We ran r2SCAN shifted to the HSE06 gap on TlBeF3 [Pnma] and found that its index of refraction for a-polarized light (589 nm) is 1.67, its n_b(589 nm) is 1.65 and its n (E ∥ c, λ = 589 nm) is 1.72.
When C14H12N2O5S [P2_1, no. 4] is calculated with r2SCAN+rVV10 shifted to the HSE06 gap, the index of refraction at 35° to the a-axis for a wavelength of 589 nm is 1.79, the n_b(589 nm) is 1.84 and the refractive index n for 589 nm light polarised at 23° to the c axis is 1.98.
When AgNiFeF6 [P-31c, no. 163] is calculated with r2SCAN+U shifted to the HSE06 gap, the ordinary refractive index at 589 nm is 1.64 and the n (E ∥ c, λ = 589 nm) is 1.63.
When C12H12CdI2N2 [C2/c, no. 15] is calculated with r2SCAN+rVV10 shifted to the HSE06 gap, the refractive index n for 589 nm light polarised at 41° to the c axis is 2.00, the n_b(589 nm) is 2.07 and the index of refraction at 49° to the a-axis for a wavelength of 589 nm is 2.08.
We ran r2SCAN+rVV10 shifted to the HSE06 gap on KPbAs [P6_3mc, no. 186] and found that its ordinary refractive index at 589 nm is 4.37 and its n (E ∥ c, λ = 589 nm) is 3.17.
We ran r2SCAN+rVV10 shifted to the HSE06 gap on In5As3S3 [Pmm2, no. 25] and found that its index of refraction for a-polarized light (589 nm) is 2.95, its n_b(589 nm) is 3.16 and its n (E ∥ c, λ = 589 nm) is 3.19.
We ran r2SCAN shifted to the HSE06 gap on Na4PtIn3O8 [C2/m, no. 12] and found that its refractive index n for 589 nm light polarised at 23° to the c axis is 1.97, its n_b(589 nm) is 2.12 and its index of refraction at 11° to the a-axis for a wavelength of 589 nm is 2.31.
When SrTl2Po2 [R-3m, no. 166] is calculated with r2SCAN shifted to the HSE06 gap+SOC, the ordinary refractive index at 589 nm is 4.21 and the n (E ∥ c, λ = 589 nm) is 4.06.
When LaPoI [Pmmn] is calculated with r2SCAN+rVV10 shifted to the HSE06 gap, the index of refraction for a-polarized light (589 nm) is 2.81, the n_b(589 nm) is 3.18 and the n (E ∥ c, λ = 589 nm) is 2.64.
We ran r2SCAN shifted to the HSE06 gap on Dy3NiAlS7 [P6_3, no. 173] and found that its ordinary refractive index at 589 nm is 2.57 and its n (E ∥ c, λ = 589 nm) is 2.62.
When ordered Hg0.5Zn0.5S [Pnma, no. 62] is calculated with r2SCAN+rVV10 shifted to the HSE06 gap, the index of refraction for a-polarized light (589 nm) is 2.85, the n_b(589 nm) is 3.01 and the n (E ∥ c, λ = 589 nm) is 2.59.
We ran r2SCAN shifted to the HSE06 gap on ZnInGaSe2S2 [P1, no. 1] and found that its index of refraction at 33° to the a-axis for a wavelength of 589 nm is 2.59, its refractive index at 589 nm for light polarized at 54° to b is 2.61 and its refractive index n for 589 nm light polarised at 38° to the c axis is 2.63.
We ran r2SCAN shifted to the HSE06 gap on ZnRu2O6 [P4_2/mnm, no. 136] and found that its ordinary refractive index at 589 nm is 3.84 and its n (E ∥ c, λ = 589 nm) is 5.74.
We ran r2SCAN shifted to the HSE06 gap on CaSiO3 (monocalcium silicate) [P2_1/m, no. 11] and found that its n_b(589 nm) is 1.64, its index of refraction at 15° to the a-axis for a wavelength of 589 nm is 1.65 and its refractive index n for 589 nm light polarised at 22° to the c axis is 1.66. As measured, CaSiO3 (pseudowollastonite (α)) has a refractive index of 1.61 (at 589 nm, in the basal plane).
When K3PtO2 [Pnnm, no. 58] is calculated with r2SCAN shifted to the HSE06 gap, the index of refraction for a-polarized light (589 nm) is 2.05, the n_b(589 nm) is 1.98 and the n (E ∥ c, λ = 589 nm) is 1.95.
We ran r2SCAN shifted to the HSE06 gap+SOC on Na2LiI2Br [Cmc2_1, no. 36] and found that its index of refraction for a-polarized light (589 nm) is 1.85, its n_b(589 nm) is 1.84 and its n (E ∥ c, λ = 589 nm) is 1.84.